Na2Li4UO6 (P-3m1) was studied in r²SCAN (remark: doubtful), where its CBM effective mass equals 6.14 m0.
Within r²SCAN, C12H30I4N2 (#12) (remark: doubtful) is found to have a CBM effective mass of 2.64 m0.
Rb2KAu3Bi2 (#166) (+4.5% shear strain between [0001] and [11-20]) was studied in WC, where its CBM effective mass equals 0.39 m0.
Within mBJ, Cd8S6TeSe (#6) (on the lattice of Hg8S6TeSe) is found to have a CBM effective mass of 0.22 m0.
Within LAK, C18H10Cl2O2S2 (P-1) (-3.6% uniaxial strain along [100]) (remark: doubtful) is found to have a CBM effective mass of 7.34 m0.
Within N12, MgHg2ZnSe4 (#40) is found to have a CBM effective mass of 0.05 m0.
Within HSE, K2BaTa2O7 (I4/mmm) (on the lattice of K2SrTa2O7) is found to have a CBM effective mass of 0.44 m0.
Ba2MgBi2 (#36) (-1.6% uniaxial strain along [010]) was studied in GGA-PBEsol, where its CBM effective mass equals 0.09 m0.
Within rVV10, C6H18BGaO (#14) (at 1 GPa) is found to have a CBM effective mass of 0.89 m0.
OsO2F4 (P61) (+1% biaxial strain in the (0001) plane) was studied in rVV10, where its CBM effective mass equals 3.54 m0.
Within TASK, P4SeO7 (P-1) (at 2 GPa) is found to have a CBM effective mass of 0.99 m0.
C4H10Se (#1) was studied in DFT-LDA, where its CBM effective mass equals 0.96 m0.
C14H12N2O4 (#2) (at 3 GPa) was studied in DFT-LDA (remark: doubtful), where its CBM effective mass equals 3.51 m0.
Mg3TeSe2 (#71) was studied in MS0 (remark: doubtful), where its CBM effective mass equals 0.27 m0.
TaNbN2 (#44) was studied in GGA-PBEsol, where its CBM effective mass equals 0.45 m0.
PbZrN2 (#166) was studied in r²SCAN, where its CBM effective mass equals 2.03 m0.